Simulation summary

Calculations on the (110) surface of Ag2Cu7 (I4/mmm) (7.7 Å thick film) with HSE yield a work function φ of 4.3 eV.